DFT results

## Be and Sn co-doped wurtzite AlN (25% and 25% of cation sites, respectively), stress-free, one quasi-random Al24Be12Sn12N48 cell
DFT-LDA results
κ_⊥ (static, perpendicular to c, fixed strain): 10.84
ε_33^S (static): 12.57

## polar orthorhombic (Pca21) Hf0.5Zr0.5O2 with Ce on 6.25% of the cation sites, clamped to the polar phase's (111) plane at -1% biaxial strain, in its own lowest orientation, one quasi-random Hf15Zr15Ce2O64 cell
r2SCAN meta-GGA results
remark: not checked against measurements
min(a_pc, b_pc, c_pc): 5.066 Å
intermediate-length cell edge in the pseudocubic setting: 5.095 Å
long-axis lattice parameter of the pseudocubic cell: 5.256 Å